Computed values

Task: estimate the HISS result for a vacancy of Si next to a vacancy of Si in diamond cubic Si (Fd-3m) (net spin 0 μB at charge 0 and 1 μB at charge -1) (remark: may be a broken-symmetry spin state; the spin is unsure; the carrier changes its orbital on the way; such barriers missed their lab check, and real ones can be far lower).
Answer: ΔE_b for h⁺ capture (Marcus), initial charge state -1 0.63 eV

Task: estimate the r2SCAN result for Hg replacing Si in 4H-silicon carbide (on the hexagonal site of Si, net spin 2 μB at charge 0 and 1 μB at charge -1) (remark: the carrier changes its orbital on the way; such barriers missed their lab check, and real ones can be far lower).
Answer: ΔE_b for h⁺ capture (Marcus), initial charge state -1 0.30 eV